{"compound": "rutile GeO2", "space_group": "P42/mnm", "system": "Ga on Ge's site next to Si on Ge's site, charge 0, spin 1/2, about Cs symmetry, nucleus: Ge with 6 O at 1.88 to 1.93 Å, 4.29 Å from the atom with the most spin", "method": "r²SCAN on HSE06 geometries", "remark": "the isotropic part lacks core polarization", "isotropic ⁷³Ge hyperfine coupling a [MHz]": 1.51, "axial ⁷³Ge hyperfine coupling b (A∥ = a + 2b) [MHz]": 0.02}
{"compound": "diamond-cubic Ge", "space_group": "Fd-3m", "system": "interstitial Mn, at the measured lattice, charge +2, spin 5/2, about Td symmetry, nucleus: Ge with 4 Ge at 2.44 to 2.45 Å, 4.71 Å from the atom with the most spin, mean of 12 alike", "method": "HSE06", "remark": "the isotropic part lacks core polarization", "isotropic ⁷³Ge hyperfine coupling a [MHz]": -0.63, "axial ⁷³Ge hyperfine coupling b (A∥ = a + 2b) [MHz]": -0.07}
{"compound": "zinc-blende SiGe", "space_group": "F-43m", "system": "Pt on Si's site, an ordered alloy, charge +1, spin 1/2, about C3v symmetry, nucleus: Ge with 3 Si at 2.39 to 2.42 Å and 1 Pt at 2.43 Å, 2.43 Å from the atom with the most spin, mean of 3 alike", "method": "r²SCAN on HSE06 geometries", "remark": "sensitive to the k-mesh; rough, as it's sensitive to the k-mesh; the isotropic part lacks core polarization", "isotropic ⁷³Ge hyperfine coupling a [MHz]": -2.47, "axial ⁷³Ge hyperfine coupling b (A∥ = a + 2b) [MHz]": -1.66}